Computed values

formula; case; functional; remark; Et − Ev (+1/0), 4H-SiC [eV]; Et − Ev (-1/-2), 4H-SiC [eV]
C_Si defect near the SiO2/4H-SiC interface, polar-face model 3; Si-face (0001) 4H-SiC/SiO2 interface 1, 0.8 Å into the 4H-SiC, 3C+1O coordination; DFT-r2SCAN; "one site in one model; one charge is only metastable; the same calculation in HSE06 missed its lab check"; -0.30; 2.65